Crystal; Case; Functional; Remark; Uncorrected OH incorporation energy at the interface, relative to the stoichiometric interface and to O2 and H2 at 0 K [eV per OH added]
ferroelectric orthorhombic (Pca2_1) Hf0.5Zr0.5O2(111) sandwiched between short-circuited Rh(111) electrodes; 6 cation planes thick, ordered alloy, fcc Rh strained to fit the film, abrupt single-domain model, polarization counted from cubic fluorite, with 1/2 O added and 1/2 H added for each outermost cation at its top interface, polarized toward the top interface; PBEsol on r2SCAN+rVV10 geometries; "not checked against measurements; includes any change in the interface's reconstruction"; -2.77
polar Pca2_1 Hf0.5Zr0.5O2(001) slab between the Ta faces of two TaN(111) electrodes shorted together; 8 cation planes thick, ordered alloy, rock-salt TaN strained to fit the film, abrupt single-domain model, polarization counted from cubic fluorite, with 1/2 O added and 1/2 H added for each outermost cation at its top interface, polarized away from the top interface; RPBE on r2SCAN+rVV10 geometries; "not checked against measurements; an electrode reconstructed; an electrode reconstructed in the reference capacitor; includes any change in the interface's reconstruction"; -4.38